| Compound | Symmetry | Case | Functional | Remark | Lattice thermal conductivity along the a axis within a single 100 nm grain [W m-1 K-1] | Lattice thermal conductivity along the b axis within a single 100 nm grain [W m-1 K-1] | Lattice contribution to the thermal conductivity along c within one grain of size 100 nm [W m-1 K-1] |
|---|---|---|---|---|---|---|---|
| orthorhombic CuFeO(PO₄) | #62 | evaluated at temperature T = 300 K | r2SCAN+U | - | 2.2 | 4.3 | 3.7 |
| tetragonal ZnBeS₂ | #122 | evaluated at temperature T = 300 K | r2SCAN meta-GGA | - | 7.0 | 7.0 | 6.5 |
| orthorhombic Mn₂GeO₄ | #55 | evaluated at temperature T = 300 K | r2SCAN+U | - | 5.3 | 4.7 | 9.2 |
| tetragonal CuCr₂O₄ | #141 | evaluated at temperature T = 300 K | r2SCAN+U | - | 4.6 | 4.6 | 3.8 |
| orthorhombic NdCoO3 | Pnma | at 600 K | r2SCAN+U | - | 2.6 | 2.3 | 2.7 |
| FeAsTe | P21/c | at 600 K | r2SCAN meta-GGA | - | 5.3 | 5.9 | 6.0 |
| tetragonal SnGe₂O₄ | #135 | evaluated at temperature T = 300 K | r2SCAN meta-GGA | - | 3.7 | 3.7 | 6.7 |
| orthorhombic SrCaMgSbAs | #36 | evaluated at temperature T = 600 K | r2SCAN+rVV10 | - | 1.1 | 0.76 | 0.92 |
| orthorhombic MgZnZrO₄ | #74 | evaluated at temperature T = 600 K | r2SCAN meta-GGA | - | 3.4 | 4.2 | 2.9 |
| monoclinic CaLaFeTiO₆ | #7 | evaluated at temperature T = 300 K | r2SCAN+U | - | 2.8 | 2.5 | 2.7 |
| monoclinic CrMo₂Se₄S₂ | #7 | evaluated at temperature T = 600 K | r2SCAN+rVV10 | metallic, and in good metals electrons carry most of the heat; the lattice part leaves out scattering by electrons, so may be too high | 0.42 | 14 | 13 |
| tetragonal ScGeTaO₆ | #102 | evaluated at temperature T = 600 K | r2SCAN meta-GGA | - | 4.3 | 4.3 | 3.4 |